Calculated properties

Crystal; Space group; Case; Theory; Remark; Result
tetragonal MgLa2YCo; P4/mmm, No. 123; neutral Co on the La site, pure-element reservoirs, 30-atom supercell; SevenNet-l3i5 (machine-learned potential); -; E_f 2.0 eV
tetragonal BaTi2Nb2O6; P4/mmm, No. 123; neutral O-site vacancy (3-fold site), supercell size: 33 atoms; r2SCAN+D3(BJ); -; calculated energy gap between occupied and unoccupied states 0.000 eV
trigonal Ti3TaSn2; P-3m1, No. 164; -; SevenNet-l3i5 (machine-learned potential); -; "second-order elastic constant C44 17.54 GPa; ν_H 0.401; polycrystalline longitudinal sound velocity 4.194 km/s; aggregate shear-wave velocity V_S 1.706 km/s; θ_D^el 217.4 K"
tetragonal Ti2Co(100) slab; I4/mcm, No. 140; film thickness 11.6 Å; HSE06; -; electron work function 2.9 eV
orthorhombic Ru2CoAl3; Fmmm, No. 69; Zn substitutional on Al (next to 2 Co and 6 Ru), 1 out of 12; r2SCAN+rVV10+SOC; -; substitution energy E_sub 1.7 eV
monoclinic InGaTe3(100) slab; C2, No. 5; film thickness 19.1 Å; WC; doubtful: the cell's symmetry or starting geometry may have kept it from a lower structure; calculated lowest direct band-gap energy E_dir 0.490 eV
tetragonal RuRh2Pt; I-4m2, No. 119; neutral Pt on the Ru site, pure-element reservoirs, 32-atom supercell; HSE06; doubtful: it includes the strain energy of another functional's geometry; E_f -0.3 eV
tetragonal VPd2Au2(110) slab; I4/mmm, No. 139; film thickness 7.8 Å; PBEsol; -; density of states within about 0.2 eV of the Fermi energy 0.747 states/eV per atom
trigonal Hf2Sn2S7Se; P3m1, No. 156; In substitutional on Sn (next to 6 S), 1 out of 6; LDA; doubtful: the moment doesn't fit the electron count, so bands are partly filled on this k-mesh; "M_tot per cell 0.823 μ_B; maximum site-projected spin moment 0.072 μ_B"
monoclinic YAgS2(100) slab; C2, No. 5; film thickness 16.6 Å; TASK; -; electron affinity (EA) 3.8 eV
Y2ScN3; Immm; (010) surface, 7.1 Å film; MS-PBEl; -; electron affinity (EA) 2.6 eV
orthorhombic LaIrZn(010) slab; Pnma, No. 62; film thickness 8.3 Å; r2SCAN+SOC; -; density of states within about 0.2 eV of the Fermi energy 0.408 states/eV per atom
orthorhombic CsH2I; Pmmn, No. 59; -; LDA; -; minimum optical phonon frequency ω_min at the Γ point (imaginary modes negative) -189.7 1/cm
orthorhombic Ag9Cu(110) slab; Pmmm, No. 47; film thickness 4.6 Å; LDA; -; electron work function 5.0 eV
cubic K2ScRuO6; Fm-3m, No. 225; Ca substitutional on Sc, 1 out of 4; HSE06; doubtful: the cells may be in different spin or electronic states, so their differences needn't come from the stated change; density of states within about 0.4 eV of the Fermi energy 0.249 states/eV per atom
monoclinic Ga2AlB2P5(010) slab; Cm, No. 8; film thickness 3.5 Å; LDA; -; electron affinity (EA) 4.2 eV